Computed values

Formula  Space group  Case  Method  Remark  Result
gaseous TaFCl  -  name: chlorofluorotantalum  binary-encounter-Bethe (BEB) theory on G0W0 levels//ωB97X-D3(BJ)  not checked against measurements; a ground state's spin is unsure  maximum total ionisation cross section by electron impact 9.98 Å²; electron energy at the ionization cross section maximum 72 eV
m-HfO2  -  defect pair of a nitrogen dopant on an oxygen site and a tantalum dopant on a hafnium site (NO–TaHf), energetically preferred configuration in each charge state  DD-r²SCAN  the pair may not be bound; the supercell may bias an open shell's anisotropy; not checked against measurements  dE_f/dε_∥ ((001) biaxial strain, tension positive, charge state +3, E_F = E_VBM) 46 meV/%; dE_f/dε (uniaxial stress ∥ [100], tensile ε > 0, q = +3, E_F = E_VBM) 63 meV/%
adlayer of Cp on Al/Cu-terminated η2-CuAl(001) (axes b < c < a)  -  1.23 nm² surface supercell  rev-vdW-DF2  -  WF at 5.7 per nm² 4.54 eV; average Bader charge per adsorbate at a coverage of 5.7 nm⁻² -0.67 e
reaction Rh(acac)(cod)* → Rh(CH3C(O)CHC(CH2)O)(cod)* + H* on Rh(211) precovered with 4.5 Si per nm²  -  1.78 nm² cell, acac: acetylacetonate, cod: 1,5-cyclooctadiene  harmonic transition-state theory on optB88-vdW//rev-vdW-DF2  the same calculation in rev-vdW-DF2 missed its lab check on clean surfaces' barriers; may be too fast, as any rise to the separated fragments isn't counted  log10 of the forward rate constant in s⁻¹ at 200 °C 6.6; log10 of the forward rate constant in s⁻¹ at 300 °C 7.7; log10 of the forward rate constant in s⁻¹ at 400 °C 8.5; log10 of the probability of reaction per surface impingement from the gas at 300 °C 0.0
unpassivated (110) face of rutile-structured GeO2  -  ordered monolayer of the carboxylic acid C7H6O2 (R-COOH → RCOO* + H*, R = phenyl, H* on a surface anion), 3-molecule cell, 4.2 molecules/nm²  optB88-vdW on rev-vdW-DF2 geometries  this kind of calculation missed its lab check; sensitive to the slab's thickness; such changes were mostly too negative  coating-induced vacuum level shift without band bending -2.82 eV
β-ZrF4(100) decorated with a single ZrF4 unit  -  reaction Zr(NH2)3* + F* → ZrF(NH2)3(g) at the added Zr atom (originally bonded to 6 F), surface unit cell of 1.54 nm²  ωB97M-V//r²SCAN+rVV10  not checked against measurements; a state may be metastable  desorption energy (E_des) of the etch product 3.49 eV
2H-MoTe2 (P63/mmc) containing 1.6×10²¹ cm⁻³ substitutional Sb_Te defects (6.25% of Te sites)  -  bulk layered structure, periodically repeated neutral impurities, r2SCAN+rVV10 lattice of the pure host, spin-orbit coupling not included  r²SCAN on r²SCAN+rVV10 geometries  not checked against measurements; its carriers are neither clearly free nor bound; the valence band edge is ill-defined  energy of the lowest VBM-derived level in the doped crystal relative to the undoped VBM -0.324 eV; share of the valence-band-edge spectral weight in the lowest split level 26 %; doping-induced shift of the second-lowest sublevel of the split valence band edge 0.302 eV; spectral weight w of the second-lowest-lying state split from the VB edge 69 %
near-interface C_O plus H in an a-HfO2/a-InGaZn4O7 stack  -  in the amorphous InGaZn4O7, 6.2 Å away from interface 1  r2SCAN meta-GGA  one site in one model; includes a wider rearrangement of the stack; an unsure charge correction; not checked against measurements  hydrogen binding energy (positive when bound, relative to the free atom) for a charge-conserving reaction at q = +5 3.52 eV; hydrogen binding energy (positive when bound, relative to the free atom) for a charge-conserving reaction at q = +4 0.84 eV; energy gain on capture of a free H atom (positive if bound), Fermi level at the a-InGaZn4O7 valence band maximum 4.22 eV; energy gain on capture of a free H atom (positive if bound), Fermi level at the centre of the a-InGaZn4O7 gap 3.56 eV; binding energy E_b referenced to an isolated H atom, positive for a bound state, for the Fermi level at the conduction band minimum of amorphous InGaZn4O7 2.90 eV
Sc(acac)3 adsorbed on Al/Sc-terminated Al3Sc(111) precovered with 15.3 Al per nm²  -  2.03 nm² cell, acac: acetylacetonate  RPBE//rev-vdW-DF2  the same calculation in rev-vdW-DF2 missed its lab check on clean surfaces; the surface itself rearranges; an adsorbed state may be short-lived  binding energy to the surface (negative if bound) 0.47 eV
amorphous InGaZnO_x (In/Ga/Zn molar ratio 3/2/1)  -  Ga atom (bonded to 4 O; 3.77 Å from the defect) at an O vacancy holding one H (charge +1; as H on metal; the missing O was bonded to 1 In, 1 Ga and 1 Zn; nearest metals Ga at 1.8 Å, Zn at 1.9 Å, In at 2.3 Å, Ga at 3.2 Å and Ga at 3.5 Å)  LAK on r²SCAN geometries  such values missed their lab check; a learned potential made the glass  NQCC C_Q for Ga-71 -18.3 MHz
amorphous InGaZnO_x (In/Ga/Zn molar ratio 3/1/1)  -  In atom (bonded to 5 O; 3.99 Å from the defect) at an O vacancy holding one H (charge -1; as H on metal; the missing O was bonded to 2 In and 2 Zn; nearest metals Zn at 1.7 Å, In at 1.9 Å, Zn at 2.2 Å, In at 2.4 Å and Zn at 3.3 Å)  r2SCAN meta-GGA  not checked against measurements; a learned potential made the glass; it may ionize in a larger cell; metals trap two of the electrons, and in HSE06 such forms are almost never as stable as charge +1; without the cell's charged background, about 0.2 eV higher per unit of positive charge; with the core hole its sign may differ  initial-state chemical shift of the In 1s binding energy from its mean in the defect-free film 0.15 eV; In 1s binding energy shift without final-state effects, relative to the same atom in the absence of the defect -0.16 eV
α-cristobalite SiO2(101) with 4.9 single silanols per nm²  -  band of the symmetric C-H stretch of CH3 bonded to C (one mode per cell) at the reacting site after the step Hf-O-H* + ZnEt2 → Hf-O-ZnEt* + C2H6 (earlier: HfCl4 binds at O-H and loses Cl as HCl, then H2O replaces the grafted group's Cl with OH, releasing HCl (three times)), 1.6 nm² cell  rev-vdW-DF2  such values missed their lab check in r2SCAN+rVV10; the product may have lower forms  harmonic wavenumber 2918 cm^-1
cubic Y2O3  Ia-3  defect pair of a hafnium dopant on an yttrium site and a nitrogen dopant on an oxygen site (HfY–NO), charge +1, spin 1/2, on the Y site with 6 O at a mean 2.28 Å, about C1 symmetry, nucleus: Y with 5 O at 2.21 to 2.31 Å and 1 N at 2.50 Å, 2.5 Å from the atom with the most spin  r²SCAN on HSE06 geometries  -  net spin within the atom's Voronoi cell 0.028 electrons
unpassivated (110) face of rutile-structured SnO2  -  ordered monolayer of the alcohol C18H38O (R-OH → RO* + H*, R = octadecyl, H* on a surface anion), 2-molecule cell, 4.66 molecules/nm²  rev-vdW-DF2  not checked against measurements; sensitive to the slab's thickness; protons moved, so the layer isn't quite the equation's product  average reaction energy per adsorbate (uncoated surface and gas as reference, negative = favourable) -2.84 eV; area-normalised energy of reaction between the uncoated substrate and the vapour (negative when exothermic) -13.2 eV/nm²
α-Al2O3  R-3c  Pt on Al's site, charge -3, Pt relaxed off the site, no free-carrier scattering, 1e20 defects/cm³, averaged over directions  r²SCAN + T-matrix and Boltzmann transport  this method missed its lab check on dopants that give free carriers; the defect's scattering is probably a little low; may not be converged in the phonon mesh  relative lowering of the 300 K lattice thermal conductivity 49 %; 1/κ_defective − 1/κ_pristine at 300 K 25 m K/kW
Si0.5Ge0.5(100), dimers OH-terminated on Si and H-terminated on Ge, alternating sides along the row  -  loss peak (mostly the Ge-H stretch of GeH bonded to three Si) in the infrared difference spectrum (after less before, reacting groups only, field normal to the surface, 20 cm-1 line width) of the step O-H* + HfCl4 → O-HfCl3* + HCl, 1.2 nm² supercell  r²SCAN+rVV10  one random arrangement of the alloy; the product may have lower forms  harmonic wavenumber 2040 cm^-1
short-circuited RuAl(110)/Hf0.5Zr0.5O2(001)/RuAl(110) capacitor with a ferroelectric Pca2_1 film  -  8-cation-plane ordered film, CsCl-type RuAl strained to the film lattice, abrupt single-domain model, cubic fluorite as the zero of polarization, 1/2 O added for every outermost cation at the top interface, P directed away from it  TASK on r²SCAN+rVV10 geometries  not checked against measurements  n-type Schottky barrier shift at the top interface with respect to the stoichiometric case 0.04 eV
monoclinic InGaZnO4  P2/m  rhodium dopant on a gallium site (RhGa), Ga and Zn ordered in rows, charge -1, spin 1/2, about Cs symmetry, nucleus: O with 1 Ga at 1.81 Å, 2 Zn at 1.95 to 2.19 Å and 1 Rh at 2.09 Å, 2.09 Å from the atom with the most spin, mean of 2 alike  HSE06 hybrid DFT  -  ¹⁷O HFC principal value A_ii (lowest in magnitude) 2.75 MHz; intermediate-magnitude principal value of the ¹⁷O hyperfine tensor 4.71 MHz; oxygen-17 hyperfine interaction tensor eigenvalue farthest from zero -11.8 MHz; core spin-polarisation contribution to A_iso(¹⁷O) 2.79 MHz
wurtzite AlN  P63mc  Ga on Al's site next to a vacancy of Al, net spin 2 μB at charge -1 and 1 μB at charge -2  HISS  -  generalized coordinate change ΔQ, charge states -1/-2 1.26 amu^½ Å; largest shift in atomic position between the relaxed -1 and -2 charge states 0.12 Å
amorphous InGaZnO_x (In/Ga/Zn molar ratio 1/3/6)  -  O atom (bonded to 1 In, 1 Ga and 2 Zn; 3.21 Å from the defect) at an O vacancy (charge 0; the missing O was bonded to 2 Ga and 1 Zn; nearest metals Ga at 1.0 Å, Ga at 2.0 Å, Zn at 2.4 Å, Zn at 3.1 Å and Zn at 3.6 Å)  r2SCAN meta-GGA  not checked against measurements; a learned potential made the glass; with the core hole its sign may differ  initial-state chemical shift of the O 1s binding energy from its mean in the defect-free film -0.17 eV; O 1s binding energy shift without final-state effects, relative to the same atom in the absence of the defect -0.07 eV
the reaction H2* → 2 H* on Al/Ni-terminated NiAl(110) precovered with 7.5 I per nm²  -  0.94 nm² cell  rev-vdW-DF2  getting through the layer probably has a higher barrier  TS bond distance of the cleaving H–H bond 1.29 Å; ν_imag of the transition state (magnitude, slab frozen) 790 cm^-1; Bader charge on the adsorbate in the transition state (net) -0.32 e; E_ZPE(TS) − E_ZPE(IS) 0.01 eV
HfF4 (-111)  -  reaction Hf* + 4 F* + 3 Hacac(g) → Hf vacancy + HfF(acac)3(g) + 3 HF(g) at a top Hf atom (originally bonded to 6 F), surface unit cell of 1.78 nm²  r²SCAN+rVV10  this method missed its lab check on which materials etch  overall reaction energy, normalized per atom removed 2.65 eV
decomposition of surface-bound HCOOH to surface-bound COOH and H on Mo(110) with 2.7 coadsorbed N(CH3)2 per nm²  -  1.12 nm² surface supercell  RPBE//rev-vdW-DF2  not checked against measurements  ΔE_rxn (species adsorbed separately) -0.86 eV
amorphous SiBCN with 8% H (modelled as Si28B24N54C8H10)  -  reaction Si-C + CH3OH → Si-OCH3 + H-C of one molecule with one Si-C bond, at one 1.93 Å bond picked for a low transition state, with the attacked Si bonded to 3 N and 1 C, and the leaving C to 2 B and 2 Si at angles of 95°, 112° and 129° to the bond  rev-vdW-DF2 on r²SCAN+rVV10 geometries  not checked against measurements; the glass is a bond-switching model; this glass's gap and easiest reactions may be those of defects  energy of the pre-reaction complex relative to the gas-phase molecule and the bare glass -0.16 eV